First-principles data

According to PBEsol ΔSCF on r²SCAN geometries, the vacancy–silicon complex (V(In)–Si(Ga)) in InGaZnO4 (P2/m, No. 10) (Ga and Zn ordered in rows, charge -2, on the In site with 6 O at 2.15 to 2.21 Å, atom: O with 1 Zn at 1.89 Å and 2 In at 2.05 to 2.06 Å, 2.4 Å from the defect) (remark: such values missed their lab check) has a core-level O 1s binding-energy shift (relative to the same site in the perfect crystal) of -1.46 eV and a core-level O 1s binding-energy shift (relative to the mean over O's sites in the perfect crystal) of -1.69 eV.